Simulation summary

Crystal; Symmetry; Theory; Remark; Maximum zone-center phonon frequency (no LO-TO splitting) [cm-1]
Pt-Zn-Al compound PtZn2Al; No. 194; PET-OMat-S (machine-learned potential); without LO-TO splitting; 339
Na2YAsO4; No. 10; MACE-MPA-0 (machine-learned potential); without LO-TO splitting; 487
Nb-Mo-Au compound Nb2MoAu2; No. 139; PET-MAD-S 1.6 (machine-learned potential); without LO-TO splitting; 213
Al2NP; No. 31; PET-OMAD-S (machine-learned potential); without LO-TO splitting; 621